Simulation summary

Formula & Symmetry & System & Method & Result \\
\hline
MgZn₂ & C2/c, No. 15 & +0.5% biaxial strain parallel to (001) & r2SCAN & longest Zn–neighbour distance in the first coordination sphere 3.129 Å \\
PbGe2Cl6 & C2/m & -3% uniaxial strain along [100], other dimensions held & rev-vdW-DF2 & orientationally averaged effective hole mass (harmonic average) 2.393 m_e \\
H4NiO2I2 & Pmna & at 2.5 GPa & TASK & highest spin magnetic moment among all atomic sites 1.543 μ_B; median photon energy hν for optical transitions 8.467 eV \\
Ta₂Co₂SiGe & Pm, No. 6 & - & PBEsol & formation energy per atom -0.19 eV atom⁻¹ \\
CdAsP & I2₁2₁2₁, No. 24 & - & r2SCAN & a 4.600 Å; lattice constant b 7.624 Å; cell parameter along the c axis 8.170 Å; theoretical density 5.061 g/cc; average nearest-neighbor distance ⟨d_NN⟩ 2.426 Å \\
Zn₃InAlSe₆ & R3, No. 146 & - & PBEsol & V/N 24.2 Å3/atom \\
BePbSn2As4 & I-4 & - & PET-MAD-S 1.6 (machine-learned potential) & arithmetic mean of the Voigt and Reuss shear moduli 3.85 GPa; VRH Young's modulus 11.24 GPa; elastic stiffness coefficient c11 60.34 GPa; elastic stiffness coefficient c12 42.09 GPa; elastic stiffness coefficient c13 41.55 GPa; elastic stiffness coefficient c33 64.06 GPa \\
Ba2ScBiSn2O9 & Cmmm & - & HSE06 & computed energy gap 3.43 eV \\